DFT results

Within DFT-r2SCAN, ZrSr3Na2O6 (C2/m) is found to have a magnitude of the Zr quadrupole coupling constant of 4.38 MHz and a highest zero-field quadrupole resonance frequency of the Zr nuclei of 1.25 MHz.
Within r2SCAN+U+rVV10 shifted to the HSE06 gap, VAgCl5 (C2/c) is found to have a calculated offset of the absorption onset above the band gap of 0.05 eV, a lowest photon energy with direct absorption coefficient α_dir ≥ 10 μm⁻¹ of 3.14 eV, a coefficient of direct absorption for 589 nm light of 2.0 per μm and a limiting efficiency of a 0.5-micrometre-thick solar cell based on the direct absorption spectrum of 26.3 %.
Within DFT-r2SCAN, NbLi4O4 (I4/m) is found to have a real part of the dielectric function at 633 nm of 1.2 and an imaginary dielectric function ε_2(633 nm) of 0.13.
K3ErY2O6 (C2/m) was studied in r2SCAN shifted to the HSE06 gap, where its refractive index in the long-wavelength limit equals 1.79, its high-frequency dielectric constant equals 3.22, its 589 nm refractive index equals 1.82, its birefringence in the long-wavelength limit equals 0.066, its optical birefringence at 589 nm equals 0.071 and its Abbe number (ν_d) equals 44.
AcBeH5 (R-3c) was studied in DFT-r2SCAN, where its atomic volume equals 9.8 Å³/atom.
Within DFT-HSE06, Rb3NpF6 (P21/c) is found to have a calculated band gap of 2.43 eV.
Within r2SCAN+rVV10, C7H4O2ClF (P-1) is found to have a G of 6.9 GPa, a Young's modulus of 18.2 GPa, a Poisson's ratio (μ) of 0.31, a density of 1.84 g/cc, a B of 14.1 GPa and a universal anisotropic index of 7.4.
Cm2Tc2O7 (Fd-3m) was studied in DFT-r2SCAN, where its total magnetic moment equals 0.00 μB per formula unit.
Within DFT-r2SCAN, TlYAs2O8 (I-4m2) is found to have an E_f of -1.86 eV per atom.
Within DFT-HSE06, Pb5SnBr12 (C2/m) is found to have a calculated band gap of 2.88 eV.
Within DFT-r2SCAN, PtGaF6 (P-1) is found to have a zz component of the Ga electric-field-gradient tensor in its principal axis system of -8.64 ×10²¹ V/m², an asymmetry parameter of the electric field gradient at Ga of 0.07, a magnitude of the Ga quadrupole coupling constant of 35.7 MHz and a highest zero-field quadrupole resonance frequency of the Ga nuclei of 17.9 MHz.
NaTcCl5 (C2/c) was studied in r2SCAN+rVV10, where its ⟨q_Bader⟩(Na) equals 0.90 e, its ⟨q_Bader⟩(Tc) equals 1.71 e and its ⟨q_Bader⟩(Cl) equals -0.52 e.